DFT results

1. tetragonal Rh3Cr2 [I4/mmm], neutral interstitial O atom, 25-atom host supercell, Cr-rich regime: MS-PBEl (remark: doubtful: it includes the strain energy of another functional's geometry) defect formation enthalpy ΔH_f -0.9 eV
2. cubic ZnNiCoTi [F-43m], (110) facet, 6.1 Å slab: DFT (LDA) (remark: doubtful: it includes the strain energy of another functional's geometry) specific surface energy 2.3 J/m^2
3. tetragonal NiPdHf [I4mm], (110) facet, 9.3 Å slab: DFT-PBEsol electron work function 4.3 eV
4. orthorhombic NbZr3C4 [Cmmm], neutral Zr vacancy (site 1 of 2), 32 atoms/cell: MS-B86bl density of states N(E) averaged over approximately E_F ± 0.4 eV 0.234 states/eV per atom